## YbSbO4 (I4_1/amd)
PET-OMat-S (machine-learned potential) results
shear modulus (Hill average): 46.49 GPa
Young's modulus (Hill average): 124.7 GPa
elastic constant C11: 211.3 GPa
elastic constant C12: 63.57 GPa
elastic constant C13: 92.97 GPa
elastic constant C33: 281.9 GPa

## Ba2N6BrF (Pm)
PET-MAD-S 1.6 (machine-learned potential) results
shear modulus (Hill average): 15.77 GPa
Young's modulus (Hill average): 41.28 GPa
Poisson's ratio (Hill average): 0.308
longitudinal speed of sound in a polycrystal: 3.810 km/s
transverse speed of sound in a polycrystal: 2.005 km/s
elastic Debye temperature: 248.6 K

## PtNiCo2W2Ti2 (Cmmm)
SevenNet-0 (machine-learned potential) results
shear modulus (Hill average): 57.68 GPa
Young's modulus (Hill average): 160.1 GPa
Poisson's ratio (Hill average): 0.388
longitudinal speed of sound in a polycrystal: 4.983 km/s
transverse speed of sound in a polycrystal: 2.134 km/s
elastic Debye temperature: 300.2 K

## TaHfYO6 (P-31c)
SOGGA11 results
shear modulus (Hill average): 63.30 GPa
Young's modulus (Hill average): 164.5 GPa
elastic constant C11: 283.4 GPa
elastic constant C12: 125.8 GPa
elastic constant C13: 79.10 GPa

## Ru2TaHfO8 (C2/m)
MACE-MPA-0 (machine-learned potential) results
shear modulus (Hill average): 68.47 GPa
Young's modulus (Hill average): 184.4 GPa
Poisson's ratio (Hill average): 0.347
longitudinal speed of sound in a polycrystal: 5.998 km/s
transverse speed of sound in a polycrystal: 2.907 km/s
elastic Debye temperature: 427.5 K

## Cu4CoPd (Pmmm)
SevenNet-l3i5 (machine-learned potential) results
shear modulus (Hill average): 55.00 GPa
Young's modulus (Hill average): 150.8 GPa
Poisson's ratio (Hill average): 0.370
longitudinal speed of sound in a polycrystal: 5.305 km/s
transverse speed of sound in a polycrystal: 2.406 km/s
elastic Debye temperature: 350.6 K

## PdAgZnTl (F-43m)
PET-OMat-S (machine-learned potential) results
shear modulus (Hill average): 3.95 GPa
Young's modulus (Hill average): 11.67 GPa
elastic constant C11: 84.51 GPa
elastic constant C12: 82.83 GPa
elastic constant C44: 9.53 GPa
Poisson's ratio (Hill average): 0.477

## PbMgSn2Te4 (Cmmm)
MACE-MPA-0 (machine-learned potential) results
shear modulus (Hill average): 20.05 GPa
Young's modulus (Hill average): 51.08 GPa
Poisson's ratio (Hill average): 0.274
longitudinal speed of sound in a polycrystal: 3.179 km/s
transverse speed of sound in a polycrystal: 1.774 km/s
elastic Debye temperature: 185.4 K